Computed values

When a substitutional Cu impurity at the Y site in C-type Y<sub>2</sub>O<sub>3</sub> (charge +1, spin 1/2, on the Y site with 6 O at a mean 2.28 Å, about C1 symmetry, nucleus: Cu with 4 O at 1.86 to 1.91 Å, part of the defect, 3.23 Å from the atom with the most spin) is calculated with DD-PBE0 on HSE06 geometries (remark: not checked against measurements), the ⁶³Cu quadrupole coupling constant C<sub>Q</sub> is 104 MHz.

We ran DFT-HSE06 on N on O's site next to interstitial Cu in α-Al2O3 [R-3c] (charge +1, spin 1/2, about C1 symmetry, nucleus: Cu with 1 N at 1.90 Å, 5 O at 1.96 to 2.05 Å and 2 Al at 2.22 to 2.25 Å, part of the defect and with the most spin) (remark: not checked against measurements) and found that its ⁶³Cu quadrupole coupling constant C<sub>Q</sub> is -92.9 MHz and its asymmetry parameter η is 0.18.

We ran DD-PBE0 on HSE06 geometries on Cu on Ge's site in diamond-cubic Ge [Fd-3m] (at the measured lattice, charge -2, spin 1/2, about Cs symmetry, nucleus: Cu with 4 Ge at 2.30 to 2.35 Å, part of the defect, 2.35 Å from the atom with the most spin) (remark: not checked against measurements; probably depends on the cell's size; sensitive to the k-mesh) and found that its ⁶³Cu quadrupole coupling constant C<sub>Q</sub> is -27.7 MHz.

We ran DD-PBE0 on HSE06 geometries on Cu on Ge's site in rutile GeO2 [P42/mnm] (charge -2, spin 1/2, about C2h symmetry, nucleus: Cu with 6 O at 1.95 to 2.05 Å, part of the defect and with the most spin) (remark: not checked against measurements; the sign means little, as η is near 1) and found that its ⁶³Cu quadrupole coupling constant C<sub>Q</sub> is -141 MHz.

We ran r2SCAN on HSE06 geometries on a defect pair of a substitutional Si impurity at the Hf site and Cu in an interstitial position in m-HfO<sub>2</sub> (charge 0, spin 1/2, about C1 symmetry, nucleus: Cu with 5 O at 2.02 to 2.23 Å, 1 Si at 2.16 Å and 2 Hf at 2.71 to 2.81 Å, part of the defect and with the most spin) (remark: not checked against measurements) and found that its ⁶³Cu quadrupole coupling constant C<sub>Q</sub> is -51.5 MHz.